Simulation summary

Br-covered NiAl(110) at a coverage of 8.7 Br atoms/nm², starting from the clean surface, reaction 1/2 Br2(g) → Br(surface), 0.92 nm² supercell | RPBE//r²SCAN+rVV10 (remark: r2SCAN+rVV10 missed its lab check) | mean reaction energy (from zero up to this coverage): -1.13 eV | mean reaction energy (from 4.3 per nm² up to this coverage): -1.03 eV
amorphous In-Ga-Zn oxide (In:Ga:Zn = 1:2:1), O atom (bonded to 1 In, 1 Ga and 2 Zn at 1.86 to 2.49 Å), defect-free, quenched sample 1 | DFT-r2SCAN (remark: such values missed their lab check; a learned potential made the glass) | quadrupole coupling C_Q of ¹⁷O: -4.13 MHz | field-gradient asymmetry η: 0.37
amorphous SiO2 surface with an OH density of 4.1 nm⁻², reaction Ru(acac)2(CO)2 → Ru(acac)2(CO)* + CO (Ru(acac)2(CO)2 = bis(acetylacetonato)dicarbonylruthenium) at a full inhibitor layer of (dimethylamino)trimethylsilane (bound by SiMe3(NMe2) + H* → SiC3H9* + C2H7N; 2.8 per nm²), less one molecule per cell,, 1.45 nm² surface unit cell, gas-phase pressure of 10 Pa | transition-state theory on HSE06-D3(BJ)//r²SCAN+rVV10 (remark: not checked against measurements; an unconfirmed saddle; crowded by its periodic images; one patch of a glass that a learned potential made; the slab has a lower form; with estimated vibrations) | log10 of the rate constant of the reaction from the adsorbed state in s⁻¹ (250 °C): -7.3
gaseous Ge(dmamp)2, name: bis(1-dimethylamino-2-methyl-2-propoxo)germanium | ωB97M-V without VV10//ωB97X-D3(BJ) | dipole moment: 0.96 D
gaseous OsI4⁺, doublet, cation of: osmium tetraiodide | r²SCAN-D4//ωB97X-D3(BJ) (remark: the ion may have a lower form) | electronic energy of the quartet relative to the doublet: 0.20 eV
non-crystalline InGaZnO4 formed by cooling at 270 kelvin per picosecond, Zn atom (bonded to 4 O at 1.91 to 1.99 Å), quenched structure 2, no defects | LAK on r²SCAN geometries (remark: such values missed their lab check; a learned potential made the glass) | quadrupole coupling C_Q of ⁶⁷Zn: 25.1 MHz
alpha-gallium nitride, germanium incorporated on the nitrogen sublattice, charge +1, spin 1, about C3v symmetry, nucleus: Ga with 4 N at 1.92 to 1.96 Å, 4.98 Å from the atom with the most spin, mean of 6 alike | DFT-HSE06 (remark: the isotropic part lacks core polarization) | isotropic ⁶⁹Ga hyperfine coupling a: 8.44 MHz | axial ⁶⁹Ga hyperfine coupling b (A∥ = a + 2b): 2.08 MHz
outward migration of oxygen at Ta(110), initial state: most stable subsurface site down to 2.15 Å, final state: most stable surface site, 1.6 O atoms nm⁻² | rev-vdW-DF2 | overall barrier (without zero-point energy): 0.18 eV | zero-point correction to the barrier: -0.02 eV | rate prefactor (300 °C): 6.2e+12 s⁻¹
tetragonal SrTiO3(001) (clean, TiO2-terminated), etch step *Ti + *OH + HF(g) → *Ti-F + H2O(g) (HF turning OH into H2O, with its F going to Ti; once the site has reacted with 1 HF), 1.21 nm² supercell | ωB97M-V//r²SCAN+rVV10 (remark: not checked against measurements) | adsorption energy before reaction (negative if bound): -0.94 eV | reaction energy (from the separated reactants to the separated products): -0.51 eV | reaction energy (from the separated reactants to the adsorbed products, before desorption): -1.06 eV | desorption energy of the gaseous product: 0.54 eV
tetragonal Al3Zr (zirconium trialuminide) (space group #139), off-center F_Al, Al on 4d in the ideal crystal, tetragonal D0_23 polymorph | DFT-r2SCAN | relaxation volume (200-site supercell): 5.2 Å³ | distance from the defect atom to the nearest Al atom: 1.80 Å | displacement of the F defect atom from the center of its site: 1.29 Å | Bader charge of the F defect atom: -0.98 e
electron-impact ion-pair formation from gas-phase SeOF2 giving SeOF⁺ and F⁻ | PBE0-D3(BJ)//ωB97X-D3(BJ) (remark: not checked against measurements) | thermochemical threshold energy at 0 K: 10.37 eV
amorphous form of Ga2O3, Ga atom (bonded to 5 O; to 6 O without the defect; 2.24 Å from the defect) at an O vacancy holding two H (charge 0; as two H on metals; the missing O was bonded to 4 Ga; nearest metals Ga at 1.8 Å, Ga at 2.1 Å, Ga at 2.2 Å, Ga at 2.3 Å and Ga at 3.2 Å) | LAK on r²SCAN geometries (remark: such values missed their lab check; a learned potential made the glass) | quadrupole coupling C_Q of ⁷¹Ga: -20.0 MHz